DFT results

## the reaction CH3C(O)CHC(CH2)O* + O* → CH2C(O)CHC(CH2)O* + OH* on Ru(0001)
rev-vdW-DF2 results
remark: the barrier may be too low, as DFT didn't follow the whole path
stretched C-H bond length in the TS geometry (bond breaking): 1.56 Å
H-O bond length in the transition state (forming bond): 1.12 Å
modulus of the imaginary harmonic frequency of the transition structure on a rigid slab: 506 cm^-1
total net Bader charge of the adsorbed species in the TS geometry: -1.64 e
ZPE correction to the forward barrier: -0.10 eV